DFT results

a Si dangling bond (backed by three O) near the interface of SiO2 on Si(001) (model 3) (3.6 Å into the amorphous SiO2 from interface 2, total charge 0, reaction: Si• + H2O → Si-OH + H) was studied in r²SCAN + harmonic transition-state theory (remark: one path at one site in one model; the released atom ends up bonded, not free; only H's modes are counted; no tunnelling; not checked against measurements), where its hydrogen/deuterium rate ratio of the forward reaction at 125 °C equals 5.5 and its hydrogen/deuterium rate ratio of the forward reaction at 400 °C equals 2.9.